Computed values

* barium calcium magnesium telluride BaCaMgTe₃ (No. 63): r2SCAN+SOC Seebeck coefficient along c at zero doping and T = 900 K 23 uV/K
* yttrium indium silicide Y₅InSi₂ (No. 140): DFT (r2SCAN) In-site V_zz -1.07 ×10²¹ V/m², asymmetry parameter of the electric field gradient at In 0.00, Si-site V_zz 2.28 ×10²¹ V/m², asymmetry parameter of the electric field gradient at Si 0.34